formula	space group	method	remark	relative energy vs. the Cm polymorph [meV/atom]
Zn2SSe	P-4m2	LDA (VWN)	doubtful: it includes the strain energy of another functional's geometry	-4.49